r2SCAN+rVV10 gives Al-Si-O glass (cation ratio Al:Si = 51:49) (remark: a learned potential made the glass) a high-frequency dielectric constant ε_∞ of 2.43 and a static relative permittivity of 6.13. r2SCAN+rVV10 gives amorphous Ta27Te73 oxide (remark: a learned potential made the glass) a high-frequency dielectric constant ε_∞ of 4.51 and a static relative permittivity of 26.9. r2SCAN+rVV10 gives amorphous Si50B25K25 oxide (remark: a learned potential made the glass) a high-frequency dielectric constant ε_∞ of 2.19 and a static relative permittivity of 5.27. r2SCAN+rVV10 predicts that Hf21.6La17O46.6N14.7 glass (remark: a learned potential made the glass) has a high-frequency dielectric constant ε_∞ of 4.91 and a static relative permittivity of 24.2. r2SCAN+rVV10 predicts that IGO glass (In:Ga = 80:20) (remark: a learned potential made the glass) has a high-frequency dielectric constant ε_∞ of 4.36 and a static relative permittivity of 18.7. r2SCAN+rVV10 gives germanium-silicon-selenium glass (36 at.% Ge, 14 at.% Si and 50 at.% Se) (remark: a learned potential made the glass) a high-frequency dielectric constant ε_∞ of 10.3 and a static relative permittivity of 16.4. r2SCAN+rVV10 predicts that amorphous Si56B25P10Li9 oxide (remark: a learned potential made the glass; the cells have voids) has a high-frequency dielectric constant ε_∞ of 2.18 and a static relative permittivity of 4.30. r2SCAN+rVV10 predicts that Si32.4Ca5.3O46.7N15.6 glass (remark: a learned potential made the glass) has a high-frequency dielectric constant ε_∞ of 2.67 and a static relative permittivity of 6.26.